hybrid DFT (HSE06) predicts that an O atom (bonded to 2 Al at 1.84 to 1.89 Å and 1 Zn at 1.87 Å; 3.2 Å from the defect's centre; 0.3 Å into the amorphous Al2O3 from the interface) at C on O's site with added H (charge +3; 1.8 Å into the amorphous InGaZn4O7 from the interface) in a stack of Al$_2$O$_3$ on InGaZn$_4$O$_7$ (both amorphous) (remark: one small model of the interface; includes a wider rearrangement of the stack; a lower structure may be missing) has a q$_{IAO}$(O) in the ground state of -1.07 e.
ωB97M-V/SMD//B3LYP-D4 gives the aqueous cleavage of the In-O bond of In(OH)2(H2O)-OIn(OH)2(H2O) (a cluster model of In2O3) by oxalic acid (3 further explicit waters, etchant at 1 mol/L, a path on which the metal first binds the new group) (remark: this method missed its lab check; includes the metal's uptake of water; the metal may hold too few waters; forms with a further bridge, which can be much lower, were left out) a ΔG$_{RC}$ relative to isolated reactants (T = 25 °C) of -81.6 kJ/mol, a Gibbs free energy of the first transition state (In-O bond formation) relative to the separated reactants at 25 °C of -44.6 kJ/mol, a free-energy difference at 25 °C (first intermediate, with the bond intact and a non-water entering group attached to the metal, minus separated reactants) of -115.9 kJ/mol, a ΔG$_{TS2}$ relative to the free reactants (In-O bond forming, T = 25 °C) of -89.0 kJ/mol, a ΔG(separated reactants → Int2) at 25 °C, with the bond still intact and a new ligand other than water on the metal of -143.6 kJ/mol and a ΔG of the product complex vs. separated reactants (25 °C) of -96.8 kJ/mol.
rev-vdW-DF2//r2SCAN+rVV10 gives the reaction HfCp(NMe2)3 → Hf(C5H5)(NMe2)2* + NMe2* (HfCp(NMe2)3 = (cyclopentadienyl)tris(dimethylamido)hafnium) at a full inhibitor layer of diethyl sulfide (bound by Et2S → C2H5S* + C2H5*; 2.5 per nm²) on Ru (0001), bare (1.57 nm² cell) (remark: not checked against measurements; from a constrained structure, not a true saddle; the inhibitors move aside, over an unknown barrier) an energy of the transition state with respect to the separated reactants of 1.73 eV, an E$_{TS}$ − E$_{IS}$, with the adsorbed state as initial state (IS) of 2.50 eV and a transition-state energy difference between the inhibited and uninhibited surfaces (inhibited − uninhibited, each at its best site) of 3.50 eV.
rev-vdW-DF2 gives SiH2N(C(CH3)(NCH(CH3)2))(CH(CH3)2) adsorbed on Ni-terminated δ-Ni2Si(100) (axes b < a < c) (remark: this method missed its lab check) a ΔE$_{form}$ (ref. CH$_4$(g), NH$_3$(g), SiH$_4$(g), H$_2$(g)) of 3.60 eV.
TASK on r2SCAN geometries gives Si$_3$Ge (space group P-4m2) in which Ga replaces 3.12% of the Ge atoms (3.8×10²⁰ cm⁻³) (ordered alloy, periodic array of neutral dopants, at the undoped r2SCAN lattice, no spin-orbit coupling) (remark: not checked against measurements) a height of the valence-band maximum (VBM) above the Fermi energy of 0.206 eV and a Fermi level position below the conduction band minimum of 0.923 eV.
r2SCAN + T-matrix and Boltzmann transport predicts that Al-site P (PAl) in 2H-AlN (neutral, 1e20 defects/cm³, 300 K, relaxation-time approximation) (remark: this method missed its lab check) has a cut-off frequency below which phonon modes account for 50% of the lattice heat conduction of 3.6 THz and a phonon mean free path at 50% cumulative thermal conductivity of 190 nm.
r2SCAN+rVV10 gives a tetragonal PbTiO$_3$(001) film (space group P4mm) between two short-circuited SrO-terminated SrMoO$_3$(001) electrodes (17 cation planes thick, ending in TiO2, cubic perovskite SrMoO3 strained to fit the film, abrupt single-domain model, at the interface that the polarization points toward) (remark: not checked against measurements) a Ti(film)–O(electrode) contacts per unit interface area of 6.6 per nm², a length of the shortest contact between titanium in the film and oxygen in the electrode of 1.89 Å, a ⟨d⟩ of Ti(film)–O(electrode) contacts of 1.89 Å, an O(film)–Sr(electrode) contacts per unit interface area of 26.6 per nm², a length of the shortest contact between oxygen in the film and strontium in the electrode of 2.77 Å and a ⟨d⟩ of O(film)–Sr(electrode) contacts of 2.77 Å.
r2SCAN+rVV10 predicts that atomic F adsorbed on α-cristobalite SiO2(101) with 4.9 Cl per nm² (coverage 0.61 per nm²) (remark: at best metastable, as a reacted form is lower in r2SCAN+rVV10) has a shortest adsorbate–surface F–Cl distance of 2.19 Å.
r2SCAN+rVV10//rev-vdW-DF2 predicts that the reaction Al(CH3CH(CH2)CH3)3F* + RhF5* → Al(CH3CH(CH2)CH3)2F* + Rh(CH3CH(CH2)CH3)F5* on Al/Rh-terminated RhAl(110) (remark: the same calculation in rev-vdW-DF2 missed its lab check; a lower path, on which other bonds change too, may exist; only an estimate, as no saddle converged; a reactant or product has no intact minimum) has an activation barrier with respect to the separately adsorbed reactants of 1.86 eV.
r2SCAN ΔSCF gives H in an interstitial position (H$_{i}$) in tetragonal SrTiO$_3$ [I4/mcm, No. 140] (charge +1, atom: Sr with 1 H at 2.43 Å and 12 O at 2.57 to 3.03 Å, 2.4 Å from the defect) (remark: such values missed their lab check, which had only other elements) a Sr 3d BE shift vs. pristine crystal of -0.06 eV, an initial-state contribution to the Sr 3d core-level shift relative to the perfect crystal of -0.03 eV and a screening contribution to the Sr 3d binding-energy shift with respect to the pristine crystal of -0.03 eV.
r2SCAN+rVV10//rev-vdW-DF2 predicts that the reaction MoCl5* + H* → MoCl4* + HCl* on Mo(321) precovered with 10.8 H per nm² (1.11 nm² cell) (remark: the same calculation in rev-vdW-DF2 missed its lab check on clean surfaces' barriers; the layer rearranges into a higher form than its reference, and a lower one may exist; it may split as it lands; only an estimate, as no saddle converged) has an activation barrier with respect to the separately adsorbed reactants of 1.88 eV.
DFT (PBEsol) gives a vacancy of Rh in Rh [Fm-3m] (in the lowest form on its migration path) (remark: this method missed its lab check) a V$_{rel}$ of -4.8 Å^3.
DFT (PBEsol) gives interstitial Pd (Pd$_{i}$) diffusion in beta-Ga$_2$O$_3$ (path: the lowest for long-range travel along one line, charge 0) (remark: not checked against measurements) a diffusion energy barrier of 0.51 eV, a migration volume (positive if pressure raises the barrier) of -1.1 Å^3, a dE_m/dε for in-plane biaxial strain, (001) plane (ε > 0 in tension) of 17 meV/% and a strain derivative of the migration barrier for uniaxial stress along [100] (tensile strain positive) of -5 meV/%.
optB88-vdW//rev-vdW-DF2 predicts that the surface reaction AlH$_3$Cl* → AlH$_3$* + Cl* on the Al-terminated γ-TiAl(110) surface (remark: the same calculation in rev-vdW-DF2 missed its lab check; a bond is so stretched that an adsorbate may be little more than its pieces; the saddle has no imaginary mode on a rigid slab) has an intrinsic activation energy of the surface step, from the adsorbed reactant of 0.81 eV.
RPBE at r2SCAN's lattice gives the N-N pair (NO–NO) in monoclinic HfO$_2$ [P2$_1$/c, No. 14] (charge +1, at a 3-fold site of O, C1 symmetry, local vibrational mode: the only one, mainly a stretch of N-N) (remark: its lab check passed, but had no case like this) a harmonic vibrational frequency of 1107 1/cm.
RPBE//rev-vdW-DF2 predicts that the reaction SiH2I2* → SiH2I* + I* on Si-terminated TaSi2(10-12) (remark: it probably has a faster way to split; the top lies below the separated reactants or products) has an intrinsic activation energy of the surface step, from the adsorbed reactant of -0.01 eV and a saddle-point energy with respect to the gaseous reactant of 0.05 eV.
transition-state theory on HSE06-D3(BJ)//r2SCAN+rVV10 gives the reaction O-H* + MoCl5 → O-MoCl4* + HCl at a full inhibitor layer of methanethiol (bound by MeSH + OH* → CH3S* + H2O; 4.5 per nm²) on amorphous Al2O3 with 7.2 OH per nm² (1.11 nm² cell, gas at 10 Pa) (remark: not checked against measurements; one patch of a glass that a learned potential made; the slab has a lower form; with estimated vibrations) a log10 of the net rate per site in s⁻¹ at 250 °C, for this reaction in the absence of competing ones of -8.3, a log10 of the net rate per site in s⁻¹ at 400 °C, for this reaction in the absence of competing ones of -6.8 and a log10 of the net rate per site in s⁻¹ at 550 °C, for this reaction in the absence of competing ones of -6.0.
harmonic transition-state theory on r2SCAN+rVV10//rev-vdW-DF2 gives CH$_2$C* dissociation into CH$_2$* and C* on W(110) (remark: the same calculation in rev-vdW-DF2 missed its lab check on barriers) a log10 of the forward rate coefficient in s⁻¹ at 200 °C of 1.5, a log10 of the forward rate coefficient in s⁻¹ at 300 °C of 3.6, a log10 of the forward rate coefficient in s⁻¹ at 400 °C of 5.0 and a log10 of the reverse rate constant in s⁻¹ at 300 °C, per site at unit coverages of -1.2.
r2SCAN+rVV10 predicts that yttrium-doped ZrO$_2$ in the polar Pca2_1 phase, Y on 6.25% of cation sites with compensating V_O on 1.56% of O sites (clamped to the polar phase's (001) plane at +3% biaxial strain, in its own lowest orientation, one quasi-random Zr30Y2O63 cell) has a mean net Bader charge of Y of 2.25 e, a mean net Bader charge of Zr of 2.69 e and a mean net Bader charge of O of -1.35 e.
DFT (r2SCAN) predicts that an interstitial C atom at the 3C-SiC(111)/tetragonal MoSi$_2$(110) coincidence interface with Si termination on the SiC side (one solute atom per 0.71 nm², matched at 4:9 surface cells, rotated by 0.1°, SiC strained by -2% and -2.3%) (remark: this method missed its lab check; an idealized interface, with no sites tried inside the SiC; includes a transfer of charge that parted faces wouldn't have) has a free-surface minus interface segregation energy per solute atom (Rice-Wang, negative = embrittling), with the solute on the SiC fracture surface of 0.45 eV and a segregation-induced change in W$_{sep}$ per unit area (solute staying on the SiC fracture surface) of 0.10 J/m2.
HSE06-D3(BJ)//r2SCAN+rVV10 predicts that the reaction RuO4 → RuO4* (in which the surface's Si-N bond parts) at a full inhibitor layer of butanoic acid (bound by nPrCOOH + NH2* → C4H7O2* + NH3; 4.3 per nm²) on amorphous Si$_3$N$_4$ with 4.3 NH$_2$ and 4.3 NH per 100 Å² of surface (1.16 nm² cell) (remark: not checked against measurements; from a constrained structure, not a true saddle; its edge-sharing tetrahedra may be unusually reactive; its electronic state is in doubt; one patch of a glass that a learned potential made; the slab has a lower form) has an energy of the transition state with respect to the separated reactants of 4.34 eV, an E$_{TS}$ − E$_{IS}$, with the adsorbed state as initial state (IS) of 4.88 eV and a transition-state energy difference between the inhibited and uninhibited surfaces (inhibited − uninhibited, each at its best site) of 3.78 eV.
DFT (r2SCAN) gives an O atom (neighbours Ga at 1.87 Å (which has 4 O), Ga at 1.90 Å (5 O), Ga at 1.93 Å (4 O); 2.35 Å from the defect) at interstitial H (charge -1; as H on metal; nearest metals Ga at 1.7 Å, Ga at 1.8 Å, Ga at 2.3 Å, Ga at 2.8 Å and In at 3.3 Å) in non-crystalline In-Ga oxide of metal composition In:Ga = 1:5 (remark: such values missed their lab check; a learned potential made the glass; usually not the lowest form at this charge) a ¹⁷O NMR quadrupolar coupling parameter C_Q of 5.36 MHz and an electric field gradient asymmetry parameter of 0.50.
DFT (r2SCAN) gives a Zn atom (bonded to 3 O; to 4 O without the defect; 2.56 Å from the defect) at an O vacancy holding one H (charge +1; as H on metal; the missing O was bonded to 2 In and 2 Zn; nearest metals In at 2.1 Å, Zn at 2.2 Å, Zn at 2.6 Å, In at 2.6 Å and Zn at 3.3 Å) in non-crystalline In-Zn oxide of metal composition In:Zn = 2:1 (remark: such values missed their lab check; a learned potential made the glass) an electric quadrupole interaction constant C_Q(⁶⁷Zn) of 53.7 MHz and an electric field gradient asymmetry parameter of 0.30.
r2SCAN+rVV10//rev-vdW-DF2 gives AlCl$_2$(a) → AlCl(a) + Cl(a) on the Co(0001) facet (remark: this method puts whole depositions too far uphill) a reaction energy for separately adsorbed reactants and products of -0.41 eV.